Computed values

O_N at the 180° (11-20) domain wall in wurtzite AlN, armchair domain wall, defect charge +1, wall area per defect 107 Å², moving as a flat plane | r²SCAN on r²SCAN+rVV10 geometries (remark: not checked against measurements; uncorrected for its images' field, which can attract the wall) | domain-wall step barrier through the defect, easier direction 1.979 eV | activation energy of the single wall step that crosses the defect, taken in the harder direction 1.979 eV | overall DW propagation barrier across the defect site (easier direction) 2.156 eV | overall energy barrier for the domain wall to pass the defect, harder direction 2.156 eV
N vacancy at the 180° domain wall on (21-30) in wurtzite AlN, array of kinks spaced 2.5 cells apart on an IDB*, wall moves as the kinks move, defect of charge +1, wall area 82 Å²/defect | r²SCAN+rVV10 (remark: not checked against measurements; uncorrected for its images' field, which can attract the wall) | domain-wall step barrier through the defect, easier direction 0.627 eV | activation energy of the single wall step that crosses the defect, taken in the harder direction 0.628 eV | overall DW propagation barrier across the defect site (easier direction) 1.257 eV | overall energy barrier for the domain wall to pass the defect, harder direction 1.291 eV
N on the O sublattice at the 180° domain boundary on (110) in polar orthorhombic HfO2 (Pca2_1, No. 29), with the tetragonal pattern reversed and the polar layers in register, charge -1, defect at (0.25, 0.75, 0.25) of the non-polar parent's cell, 3-fold O site, one defect per 73 Å² of wall, wall moving with oxygen crossing the cation plane | r²SCAN on r²SCAN+rVV10 geometries (remark: not checked against measurements; depends on the cell's width; uncorrected for its images' field, which can attract the wall) | domain-wall step barrier through the defect, easier direction 0.243 eV | activation energy of the single wall step that crosses the defect, taken in the harder direction 0.350 eV | overall DW propagation barrier across the defect site (easier direction) 0.370 eV | overall energy barrier for the domain wall to pass the defect, harder direction 0.372 eV
N replacing O at the 180° (100) DW in tetragonal-phase PbTiO3, strained to match SrTiO3 in a and b, defect carrying charge -1 at (0, 0.5, 0.5) in units of the non-polar parent's lattice vectors, sheet density of one defect per 65 Å² of wall, wall translated with a flat profile | PBEsol on r²SCAN+rVV10 geometries (remark: not checked against measurements; uncorrected for its images' field, which can attract the wall) | domain-wall step barrier through the defect, easier direction 0.274 eV | activation energy of the single wall step that crosses the defect, taken in the harder direction 0.305 eV | overall DW propagation barrier across the defect site (easier direction) 0.357 eV | overall energy barrier for the domain wall to pass the defect, harder direction 0.357 eV
Y_Al at the 180° (10-10) domain wall in wurtzite AlN, -2% in-plane (0001) biaxial strain, zigzag inversion domain wall IDB*, charge 0, wall coverage of one defect per 92 Å², sideways motion with the wall held flat | r²SCAN+rVV10 (remark: not checked against measurements) | domain-wall step barrier through the defect, easier direction 4.099 eV | activation energy of the single wall step that crosses the defect, taken in the harder direction 4.142 eV | overall DW propagation barrier across the defect site (easier direction) 4.226 eV | overall energy barrier for the domain wall to pass the defect, harder direction 4.274 eV | total barrier to moving the same area of domain wall with no defect present 3.814 eV
Zr on the Hf sublattice at the 180° domain boundary on (010) in polar orthorhombic Hf0.5Zr0.5O2 (Pca2_1, No. 29), with the tetragonal pattern kept and the polar layers in register, cations ordered in planes that alternate along c, at -2% biaxial strain across the polar axis, charge 0, defect at (0, 0, 0) of the non-polar parent's cell, one defect per 53 Å² of wall, wall moving with oxygen staying in its cation tetrahedron | r²SCAN on r²SCAN+rVV10 geometries (remark: not checked against measurements; corrected for a drift in the clean cell's energy) | domain-wall step barrier through the defect, easier direction 0.077 eV | activation energy of the single wall step that crosses the defect, taken in the harder direction 0.126 eV | overall DW propagation barrier across the defect site (easier direction) 0.150 eV | overall energy barrier for the domain wall to pass the defect, harder direction 0.155 eV
a vacancy of O at the 180° domain wall on (010) in polar orthorhombic (Pca21) HfO2, with the tetragonal pattern reversed and the polar layers in register, which is locally Pbca, charge +2, defect at (0.25, 0.75, 0.25) of the non-polar parent's cell, 3-fold O site, one defect per 106 Å² of wall, wall moving with oxygen crossing the cation plane | LDA on r²SCAN+rVV10 geometries (remark: not checked against measurements; uncorrected for its images' field, which can attract the wall) | domain-wall step barrier through the defect, easier direction 1.453 eV | activation energy of the single wall step that crosses the defect, taken in the harder direction 1.549 eV | overall DW propagation barrier across the defect site (easier direction) 1.871 eV | overall energy barrier for the domain wall to pass the defect, harder direction 1.871 eV
Al in place of Hf at the 180° domain wall on (100) in polar orthorhombic (Pca21) Hf0.5Zr0.5O2, with the tetragonal pattern kept and the polar layers in register, cations ordered in planes that alternate along c, charge -1, defect at (0, 0, 0) of the non-polar parent's cell, one defect per 51 Å² of wall, wall moving with oxygen staying in its cation tetrahedron | HSE06 on r²SCAN+rVV10 geometries (remark: not checked against measurements; the fixed cell favours places midway through a step; depends on the cell's width; uncorrected for its images' field, which can attract the wall) | domain-wall step barrier through the defect, easier direction 0.088 eV | activation energy of the single wall step that crosses the defect, taken in the harder direction 0.089 eV | overall DW propagation barrier across the defect site (easier direction) 0.321 eV | overall energy barrier for the domain wall to pass the defect, harder direction 0.347 eV
Al in place of Zn at the 180° domain wall on (11-20) in wurtzite ZnO, the armchair inversion boundary, charge +1, one defect per 116 Å² of wall, wall moving held flat | r²SCAN on r²SCAN+rVV10 geometries (remark: not checked against measurements; uncorrected for its images' field, which can attract the wall) | domain-wall step barrier through the defect, easier direction 1.115 eV | activation energy of the single wall step that crosses the defect, taken in the harder direction 1.115 eV | overall DW propagation barrier across the defect site (easier direction) 1.129 eV | overall energy barrier for the domain wall to pass the defect, harder direction 1.130 eV
Be in place of Hf at the 180° domain wall on (010) in polar orthorhombic (Pca21) Hf0.5Zr0.5O2, with the tetragonal pattern reversed and the polar layers in register, which is locally Pbca, cations ordered in planes that alternate along c, charge -2, defect at (0, 0, 0) of the non-polar parent's cell, one defect per 53 Å² of wall, wall moving with oxygen crossing the cation plane | r²SCAN+rVV10 (remark: not checked against measurements; uncorrected for its images' field, which can attract the wall) | domain-wall step barrier through the defect, easier direction 0.853 eV | activation energy of the single wall step that crosses the defect, taken in the harder direction 0.906 eV | overall DW propagation barrier across the defect site (easier direction) 0.896 eV | overall energy barrier for the domain wall to pass the defect, harder direction 0.906 eV
B in place of Al at the 180° domain wall on (21-30) in wurtzite AlN, an IDB* with a kink every 2½ cells, whose step moves those kinks, charge 0, one defect per 123 Å² of wall | r²SCAN+rVV10 (remark: not checked against measurements) | domain-wall step barrier through the defect, easier direction 1.250 eV | activation energy of the single wall step that crosses the defect, taken in the harder direction 1.250 eV | overall DW propagation barrier across the defect site (easier direction) 1.736 eV | overall energy barrier for the domain wall to pass the defect, harder direction 1.736 eV | total barrier to moving the same area of domain wall with no defect present 1.518 eV
Zr on the Hf sublattice at the 180° domain boundary on (010) in polar orthorhombic HfO2 (Pca2_1, No. 29), with the tetragonal pattern reversed and the polar layers in register, which is locally Pbca, charge 0, defect at (0, 0, 0) of the non-polar parent's cell, one defect per 53 Å² of wall, wall moving with oxygen staying in its cation tetrahedron | HSE06 on r²SCAN+rVV10 geometries (remark: not checked against measurements) | domain-wall step barrier through the defect, easier direction 1.910 eV | activation energy of the single wall step that crosses the defect, taken in the harder direction 1.913 eV | overall DW propagation barrier across the defect site (easier direction) 1.934 eV | overall energy barrier for the domain wall to pass the defect, harder direction 1.934 eV | total barrier to moving the same area of domain wall with no defect present 1.934 eV
Si in place of Al at the 180° domain wall on (21-30) in wurtzite AlN, an IDB* with a kink every 2½ cells, whose step moves those kinks, at +2% biaxial strain across the polar axis, charge +1, one defect per 82 Å² of wall | r²SCAN on r²SCAN+rVV10 geometries (remark: not checked against measurements; uncorrected for its images' field, which can attract the wall) | domain-wall step barrier through the defect, easier direction 1.427 eV | activation energy of the single wall step that crosses the defect, taken in the harder direction 1.427 eV | overall DW propagation barrier across the defect site (easier direction) 1.449 eV | overall energy barrier for the domain wall to pass the defect, harder direction 1.508 eV
Hf_Ga at the 180° (10-10) domain wall in wurtzite GaN, IDB* boundary (zigzag), defect carrying charge +1, sheet density of one defect per 99 Å², wall translated with a flat profile | PBEsol on r²SCAN+rVV10 geometries (remark: not checked against measurements; uncorrected for its images' field, which can attract the wall) | domain-wall step barrier through the defect, easier direction 2.876 eV | activation energy of the single wall step that crosses the defect, taken in the harder direction 2.905 eV | overall DW propagation barrier across the defect site (easier direction) 3.387 eV | overall energy barrier for the domain wall to pass the defect, harder direction 3.424 eV
H⁺ attached to O at the 180° (100) DW in polar o-phase ZrO2 (Pca2_1), with the tetragonal pattern reversed and the polar layers in register, charge +1, defect at (0.25, 0.75, 0.25) of the non-polar parent's cell, 3-fold O site, one defect per 51 Å² of wall, wall moving with oxygen crossing the cation plane | r²SCAN on r²SCAN+rVV10 geometries (remark: not checked against measurements; uncorrected for its images' field, which can attract the wall) | domain-wall step barrier through the defect, easier direction 0.000 eV | activation energy of the single wall step that crosses the defect, taken in the harder direction 0.174 eV | overall DW propagation barrier across the defect site (easier direction) 0.397 eV | overall energy barrier for the domain wall to pass the defect, harder direction 0.401 eV
Si on the Hf sublattice at the 180° domain boundary on (010) in polar orthorhombic HfO2 (Pca2_1, No. 29), with the tetragonal pattern reversed and the polar layers in register, which is locally Pbca, charge 0, defect at (0, 0, 0) of the non-polar parent's cell, one defect per 53 Å² of wall, wall moving with oxygen staying in its cation tetrahedron | r²SCAN+rVV10 (remark: not checked against measurements) | domain-wall step barrier through the defect, easier direction 1.440 eV | activation energy of the single wall step that crosses the defect, taken in the harder direction 1.869 eV | overall DW propagation barrier across the defect site (easier direction) 2.134 eV | overall energy barrier for the domain wall to pass the defect, harder direction 2.134 eV | total barrier to moving the same area of domain wall with no defect present 2.124 eV
Sr_Hf–V_O pair at the 180° domain wall lying in the (010) plane of the polar o-phase (Pca2₁) of HfO2, wall without tetragonal-mode reversal or polar-layer shift, moving with O kept inside its metal tetrahedron, one q = 0 complex per 53 Å² of wall, located at (0, 0, 0) and (0.25, -0.25, 0.25) in the non-polar parent cell, 3-fold O site | r²SCAN on r²SCAN+rVV10 geometries (remark: not checked against measurements; the defect partly reverses its neighbours; the defect changes its form as the wall passes; a layer can be half reversed, so the wall's places are only nominal; an upper bound) | domain-wall step barrier through the defect, easier direction 0.053 eV | activation energy of the single wall step that crosses the defect, taken in the harder direction 1.768 eV | overall DW propagation barrier across the defect site (easier direction) 0.935 eV | overall energy barrier for the domain wall to pass the defect, harder direction 1.915 eV
Mg_Al at the 180° (10-10) domain wall in wurtzite AlN, IDB* boundary (zigzag), defect carrying charge -1, sheet density of one defect per 185 Å², wall translated with a flat profile | r²SCAN+rVV10 (remark: not checked against measurements; uncorrected for its images' field, which can attract the wall) | domain-wall step barrier through the defect, easier direction 5.676 eV | activation energy of the single wall step that crosses the defect, taken in the harder direction 5.880 eV | overall DW propagation barrier across the defect site (easier direction) 6.118 eV | overall energy barrier for the domain wall to pass the defect, harder direction 6.118 eV
S_N at the 180° (10-10) domain wall in wurtzite AlN, IDB* boundary (zigzag), defect carrying charge +1, sheet density of one defect per 93 Å², wall translated with a flat profile | r²SCAN on r²SCAN+rVV10 geometries (remark: not checked against measurements; uncorrected for its images' field, which can attract the wall) | domain-wall step barrier through the defect, easier direction 3.474 eV | activation energy of the single wall step that crosses the defect, taken in the harder direction 3.643 eV | overall DW propagation barrier across the defect site (easier direction) 3.717 eV | overall energy barrier for the domain wall to pass the defect, harder direction 3.795 eV
Yb in place of Hf at the 180° domain wall on (010) in polar orthorhombic (Pca21) Hf0.5Zr0.5O2, with the tetragonal pattern reversed and the polar layers in register, which is locally Pbca, cations ordered in planes that alternate along c, charge -1, defect at (0, 0, 0) of the non-polar parent's cell, one defect per 53 Å² of wall, wall moving with oxygen crossing the cation plane | r²SCAN+rVV10 (remark: not checked against measurements; uncorrected for its images' field, which can attract the wall) | domain-wall step barrier through the defect, easier direction 0.828 eV | activation energy of the single wall step that crosses the defect, taken in the harder direction 0.859 eV | overall DW propagation barrier across the defect site (easier direction) 0.828 eV | overall energy barrier for the domain wall to pass the defect, harder direction 0.859 eV
O vacancy at the 180° domain wall on (100) in tetragonal PbTiO3, strained to match SrTiO3 in a and b, defect carrying charge +2 at (0.5, 0.5, 0) in units of the non-polar parent's lattice vectors, sheet density of one defect per 65 Å² of wall, wall translated with a flat profile | r²SCAN on r²SCAN+rVV10 geometries (remark: not checked against measurements; the defect partly reverses its neighbours; uncorrected for its images' field, which can attract the wall) | domain-wall step barrier through the defect, easier direction 0.202 eV | activation energy of the single wall step that crosses the defect, taken in the harder direction 0.202 eV | overall DW propagation barrier across the defect site (easier direction) 0.583 eV | overall energy barrier for the domain wall to pass the defect, harder direction 0.584 eV
Ti on the Zr sublattice at the 180° domain boundary on (010) in polar orthorhombic ZrO2 (Pca2_1, No. 29), tetragonal mode preserved across the wall, polar layers in registry, charge state 0, defect at (0, 0, 0) in the nonpolar parent cell, one defect per 54 Å² of wall, wall motion with O remaining inside its cation tetrahedron | r²SCAN on r²SCAN+rVV10 geometries (remark: not checked against measurements) | domain-wall step barrier through the defect, easier direction 0.005 eV | activation energy of the single wall step that crosses the defect, taken in the harder direction 0.062 eV | overall DW propagation barrier across the defect site (easier direction) 0.246 eV | overall energy barrier for the domain wall to pass the defect, harder direction 0.247 eV | total barrier to moving the same area of domain wall with no defect present 0.056 eV
C_N at the 180° (10-10) domain wall in wurtzite AlN, -2% in-plane (0001) biaxial strain, zigzag inversion domain wall IDB*, charge -1, wall coverage of one defect per 92 Å², sideways motion with the wall held flat | PBEsol on r²SCAN+rVV10 geometries (remark: not checked against measurements; uncorrected for its images' field, which can attract the wall) | domain-wall step barrier through the defect, easier direction 3.342 eV | activation energy of the single wall step that crosses the defect, taken in the harder direction 3.495 eV | overall DW propagation barrier across the defect site (easier direction) 3.627 eV | overall energy barrier for the domain wall to pass the defect, harder direction 3.645 eV
La in place of Hf at the 180° domain wall on (100) in polar orthorhombic (Pca21) HfO2, with the tetragonal pattern kept and the polar layers in register, charge -1, defect at (0.5, 0, 0.5) of the non-polar parent's cell, one defect per 51 Å² of wall, wall moving with oxygen staying in its cation tetrahedron | LDA on r²SCAN+rVV10 geometries (remark: not checked against measurements; the fixed cell favours places midway through a step; depends on the cell's width; uncorrected for its images' field, which can attract the wall) | domain-wall step barrier through the defect, easier direction 0.030 eV | activation energy of the single wall step that crosses the defect, taken in the harder direction 0.032 eV | overall DW propagation barrier across the defect site (easier direction) 0.397 eV | overall energy barrier for the domain wall to pass the defect, harder direction 0.399 eV
N on the O sublattice at the 180° domain boundary on (010) in polar orthorhombic Hf0.5Zr0.5O2 (Pca2_1, No. 29), with the tetragonal pattern kept and the polar layers in register, cations ordered in planes that alternate along c, at -2% biaxial strain across the polar axis, charge -1, defect at (0.25, 0.75, 0.25) of the non-polar parent's cell, 3-fold O site, one defect per 53 Å² of wall, wall moving with oxygen staying in its cation tetrahedron | r²SCAN+rVV10 (remark: not checked against measurements; the periodic cell distorts the wall's potential step; a lower state, in which the wall leaves or distant rows reverse, isn't counted; corrected for a drift in the clean cell's energy; uncorrected for its images' field, which can attract the wall) | domain-wall step barrier through the defect, easier direction 0.011 eV | activation energy of the single wall step that crosses the defect, taken in the harder direction 0.392 eV
Sc_Hf–V_O pair at the 180° domain wall lying in the (010) plane of the polar o-phase (Pca2₁) of Hf0.5Zr0.5O2, Pbca-type DW (tetragonal-mode reversal, no polar-layer shift), alternating (001) cation planes, charge state +1, complex at (0, 0, 0) and (0.25, -0.25, 0.25) of the nonpolar parent, 3-coordinate O site, 53 Å² of DW per complex, DW migration with O crossing the cation plane | r²SCAN+rVV10 (remark: not checked against measurements; uncorrected for its images' field, which can attract the wall) | domain-wall step barrier through the defect, easier direction 0.906 eV | activation energy of the single wall step that crosses the defect, taken in the harder direction 0.985 eV | overall DW propagation barrier across the defect site (easier direction) 0.985 eV | overall energy barrier for the domain wall to pass the defect, harder direction 0.988 eV
Al_Hf–V_O pair at the 180° domain wall lying in the (010) plane of the polar o-phase (Pca2₁) of HfO2, wall without tetragonal-mode reversal or polar-layer shift, moving with O kept inside its metal tetrahedron, one q = +1 complex per 53 Å² of wall, located at (0, 0, 0) and (0.25, -0.25, -0.25) in the non-polar parent cell, 3-fold O site | LDA on r²SCAN+rVV10 geometries (remark: not checked against measurements; uncorrected for its images' field, which can attract the wall) | domain-wall step barrier through the defect, easier direction 0.028 eV | activation energy of the single wall step that crosses the defect, taken in the harder direction 0.134 eV | overall DW propagation barrier across the defect site (easier direction) 0.520 eV | overall energy barrier for the domain wall to pass the defect, harder direction 0.553 eV
Mg-for-Li substitution at a (11-20)-plane 180° domain wall in the R3c phase of LiNbO3, Y wall, defect charge +1, fractional position (0.25, 0.25, 0.25) in the non-polar parent's rhombohedral cell, areal density one defect per 82 Å² | r²SCAN on r²SCAN+rVV10 geometries (remark: not checked against measurements; uncorrected for its images' field, which can attract the wall) | domain-wall step barrier through the defect, easier direction 0.478 eV | activation energy of the single wall step that crosses the defect, taken in the harder direction 0.530 eV | overall DW propagation barrier across the defect site (easier direction) 0.585 eV | overall energy barrier for the domain wall to pass the defect, harder direction 0.588 eV
P_N at the 180° (11-20) domain wall in wurtzite AlN, armchair domain wall, defect charge 0, wall area per defect 107 Å², moving as a flat plane | HSE06 on r²SCAN+rVV10 geometries (remark: not checked against measurements) | domain-wall step barrier through the defect, easier direction 1.824 eV | activation energy of the single wall step that crosses the defect, taken in the harder direction 1.824 eV | overall DW propagation barrier across the defect site (easier direction) 2.217 eV | overall energy barrier for the domain wall to pass the defect, harder direction 2.217 eV | total barrier to moving the same area of domain wall with no defect present 2.017 eV